r2SCAN+rVV10 predicts that zinc aluminum oxide glass (Zn0.8Al0.2O1.1) (remark: a learned potential made the glass) has a mass density ρm of 4.965 g/cm3, an E-modulus of 94.5 GPa, an average coordination number of the cations of 4.14, a mean bond length of 1.939 Å and an energy of formation of -1.93 eV atom⁻¹.
r2SCAN with HSE06's shift predicts that amorphous Ge21Se44Te35 (remark: a learned potential made the glass; this method failed a lab check: Tauc gap, between like materials) has a calculated Tauc band gap of 1.12 eV.
r2SCAN+rVV10 predicts that amorphous Al70Zr24Si6 oxide (remark: a learned potential made the glass) has a mass density ρm of 3.776 g/cm3, an E-modulus of 140 GPa, an average coordination number of the cations of 4.99, a mean bond length of 1.900 Å and an energy of formation of -3.30 eV atom⁻¹.
r2SCAN+rVV10 predicts that zinc gallium tin oxide glass (Ga/(Zn+Ga+Sn) = 0.32, Sn/(Zn+Ga+Sn) = 0.16) (remark: a learned potential made the glass) has a mass density ρm of 5.730 g/cm3, an E-modulus of 102 GPa, an average coordination number of the cations of 4.63, a mean bond length of 1.976 Å and an energy of formation of -1.76 eV atom⁻¹.